First-principles data

| Compound | System | Functional | Remark | Result |
|---|---|---|---|---|
| otherwise H-covered Si(001)-2×1 with rebonded SB steps | reaction GeH2(g) → GeH2* (addition to dangling bonds; the Ge atom bridges the two sites) at the two atoms of the upper terrace's last dimer (bare Si and bare Si), 4.73 nm² cell | r2SCAN+rVV10 | not checked against measurements | energy of the product relative to the separated reactants -3.22 eV |
| fluorinated anatase TiO2(101), with 5.2 terminal F and 5.2 bridging F per nm² | etch step *TiF2 + *O + HF(g) + H2O(g) → *TiF2-F + *O-H + H2O(g) (HF splitting its H-F bond over TiF2 and O, with H2O as the proton's relay), 1.16 nm² cell | ωB97M-V//r2SCAN+rVV10 | not checked against measurements; the product is barely a minimum | energy of the adsorbed products relative to the separated reactants, before desorption -0.03 eV; ΔE_des of the gaseous product 0.63 eV |
| decomposition CH3NCH* → CH3NC* + H* over MnP-structured RhSi (011), Si termination, axes b < a < c | - | r2SCAN+rVV10//rev-vdW-DF2 | not checked against measurements | ΔEr (each adsorbed species calculated separately) 0.73 eV |
| reaction NH* + O* → OH* + N* on Sc/Si-terminated ScSi(010) (axes c < a < b) | - | RPBE//rev-vdW-DF2 | not checked against measurements; the program warned about an electronic state | ΔEr (each adsorbed species calculated separately) 0.20 eV |
| BPSG dielectric containing three boron and two phosphorus atoms per 14 silicon atoms (represented by Si28B6P4O75) | reaction Si-O + HF → Si-F + H-O of one molecule with one Si-O bond, one site chosen for a low-lying TS, d(Si–O) = 1.63 Å, ∠Si–O–Si = 126°, 4 O on the attacked Si, 2 Si on the leaving O | rev-vdW-DF2 on r2SCAN+rVV10 geometries | the same calculation in r2SCAN+rVV10 missed its lab check on reaction energies; the glass is a bond-switching model | reaction energy ΔE referenced to the isolated molecule and the bare glass, negative if favorable -0.23 eV |
| α-cristobalite SiO2(101) surface with 4.9 single silanol groups/nm² | reaction O-ZrCl3* + H → O-ZrCl2* + HCl (ligand's removal by a hydrogen atom; following O-H* + ZrCl4 → O-ZrCl3* + HCl; the grafted Zr is bonded to one O and one OH of the surface), lateral cell size 1.63 nm² | rev-vdW-DF2//r2SCAN+rVV10 | not checked against measurements | energy of the separated products relative to the separated reactants 0.36 eV; energy of reaction with all products still adsorbed, relative to the isolated reactants -0.19 eV; volatile by-product desorption energy 0.55 eV |
| the reaction Al(CH3)2* + IrCl(CO)3* → Al(CH3)2Cl* + Ir(CO)3* on Al/Ir-terminated IrAl(110) | - | r2SCAN+rVV10//rev-vdW-DF2 | this method puts whole depositions too far uphill | ΔEr (each adsorbed species calculated separately) -0.78 eV |
| the reaction SiClF* → SiF* + Cl* on Ni/Si-terminated NiSi(111) | - | r2SCAN+rVV10//rev-vdW-DF2 | not checked against measurements | ΔEr (each adsorbed species calculated separately) -0.94 eV |
| Ti(0001) with 0.8×10¹⁴ cm⁻² Cl adsorbed on the terrace | etch step *TiCl2 + *Cl → TiCl3(g) (the Ti is an adatom, and takes Cl from the terrace), A = 1.19 nm² per surface cell | r2SCAN+rVV10 | not checked against measurements; other bonds change too; r2SCAN+rVV10's magnetism here may be an artefact | reaction energy with the adsorbed products as the final state 0.11 eV |
| bare tungsten(110) | reaction HfCp2Cl2 → C10H9Cl2Hf* + H* (by C-H scission; HfCp2Cl2 = dichlorobis(cyclopentadienyl)hafnium) at a full inhibitor layer of (dimethylamino)trimethylsilane (bound by SiMe3(NMe2) → SiC5H14N* + ½ H2; 2.0 per nm²), slab cell with a surface area of 1.48 nm² | optB88-vdW//r2SCAN+rVV10 | not checked against measurements; the inhibitors move aside, over an unknown barrier | ΔEr for forming the adsorbed products from the non-interacting reactants -0.90 eV |
| amorphous Si3N4 with 4.3 NH2 and 4.3 NH per nm² | reaction N-H* + Si2H6 → N-SiH2(SiH3)* + H2, 1.16 nm² cell | HSE06-D3(BJ)//r2SCAN+rVV10 | not checked against measurements; its edge-sharing tetrahedra may be unusually reactive; one patch of a glass that a learned potential made; the slab has a lower form | ΔEr for forming the adsorbed products from the non-interacting reactants -0.80 eV; energy of the separated products relative to the separated reactants -0.72 eV; energy required to desorb the gaseous product 0.08 eV |
| Ru(0001)-(1×1)-H with H in fcc sites | reaction HfCp(NMe2)3 → C11H22HfN3* + H* (by C-H scission; HfCp(NMe2)3 = (cyclopentadienyl)tris(dimethylamido)hafnium), slab cell with a surface area of 1.01 nm² | rev-vdW-DF2//r2SCAN+rVV10 | not checked against measurements | energy of the adsorbed products relative to the separated reactants, with surface annealing 0.01 eV |
| bare Mo(110) | reaction GaMe3 → GaMe2* + Me* (GaMe3 = trimethylgallium) at a full inhibitor layer of butanethiol (bound by BuSH → C4H9S* + ½ H2; 5.9 per nm²), 1.54 nm² cell | optB88-vdW//r2SCAN+rVV10 | not checked against measurements; the inhibitors move aside, over an unknown barrier | ΔEr for forming the adsorbed products from the non-interacting reactants 1.56 eV |
| cyclo[CCHCH(O)CHCH]* + * → cyclo[CCCH(O)CHCH]* + H* over Ir(211) | - | r2SCAN+rVV10//rev-vdW-DF2 | not checked against measurements | ΔEr (each adsorbed species calculated separately) -0.47 eV |
| the reaction Rh(cyclo[CCHCHCHCH])(CH2CHCHCH2)* → Rh(CH2CHCHCH2)* + cyclo[CCHCHCHCH]* on Rh(111) | - | r2SCAN+rVV10//rev-vdW-DF2 | this method puts whole depositions too far uphill; the slab's lower magnetic state isn't used | ΔEr (each adsorbed species calculated separately) 1.00 eV |
| non-crystalline ZrO2 | reaction Zr-O + HCl → Zr-Cl + H-O of one molecule with one Zr-O bond, representative scissile bond of 2.02 Å, attacked Zr center 7-fold coordinated by O, departing O 3-fold by Zr, angled 107° and 145° from that bond | rev-vdW-DF2 on r2SCAN+rVV10 geometries | the same calculation in r2SCAN+rVV10 missed its lab check on reaction energies; a learned potential made the glass; other bonds change too; the search is unsure in glasses with a metal; the molecule falls apart with no barrier; the attacked bond doesn't fully break | reaction energy ΔE referenced to the isolated molecule and the bare glass, negative if favorable 1.13 eV |